DFT results

r2SCAN+D3(BJ) gives rhombohedral Sn₉Se₁₆Cl₂ in No. 160 (distant pair) an a-axis lattice constant of 11.53 Å, a lattice parameter c of 18.30 Å and a d_min(Cl–Cl) of 6.095 Å.